DFT results

A surface Co atom (bonded to 9 Co, and to C of the adsorbate; 0.1 Å above the adsorbate-free surface's top heavy atom; one of 3 alike) beside the adsorbed product of the step GaMe3 → GaMe2* + Me* on bare Co(0001) (coverage 1.19 per nm²) was studied in RPBE ΔSCF on r2SCAN+rVV10 geometries (remark: its lab check passed, but had no case like this; the product may have lower forms; about the mean of a spin-split line), where its cobalt 2p3/2 core-electron binding energy shift (ΔCEBE) from the same level in the substrate equals -0.13 eV.